First-principles data

Ge at the Σ13 symmetric tilt grain boundary of fcc Cu with boundary plane (320) and tilt axis [001], 0.69 nm² per solute atom by GGA-PBEsol (remark: the same calculation in r2SCAN missed its lab check) -> segregation energy from a substitutional site in bulk Cu (negative if bound) (most stable site) -0.25 eV
Nb at the Cu(111)/TiN(111) coincidence interface with Ti-terminated TiN, substituting at the Cu site of greatest compression, areal density one solute per 0.66 nm², 4:3 cell matching, rotation angle 30°, TiN in-plane strains of -2.4% and -2.4% by r²SCAN (remark: not checked against measurements; an idealized interface, with no sites tried inside the TiN) -> segregation energy from a substitutional site in bulk Cu (negative if bound) -0.18 eV
Ga at the coincidence interface of Cu(111) with Ta-terminated trigonal Ta2N(0001), one solute atom per 0.72 nm², matched at 13:9 surface cells, rotated by 13.9°, Ta2N strained by -1.2% and -1.2% by r²SCAN (remark: not checked against measurements; an idealized interface, with no sites tried inside the Ta2N) -> segregation energy from a substitutional site in bulk Cu (negative if bound) (most stable site) -0.16 eV